{"formula": "K2NaFeBr6", "sg": "Fm-3m", "xc": "DFT (PBEsol)", "remark": "not the ground state", "formation energy [eV atom⁻¹]": -1.26}